Simulation summary

α-cristobalite SiO2(101) with 4.9 single silanols per nm², band of the rock of CH3 bonded to N (mixed with the antisymmetric N-C stretch of CH3 bonded to N; the 2nd highest in wavenumber of 3 such; 8 modes per cell) at the reacting site after the step O-H* + Mo(NMe2)4 → O-Mo(NMe2)3* + HNMe2, 1.6 nm² cell by r2SCAN+rVV10 (remark: such values missed their lab check in r2SCAN+rVV10; the product may have lower forms) -> harmonic wavenumber of the band's lowest mode 1046 cm-1, harmonic wavenumber of the band's highest mode 1144 cm-1, harmonic wavenumber (as seen by a field normal to the surface) 1061 cm-1, harmonic wavenumber (as seen by a field parallel to the surface) 1069 cm-1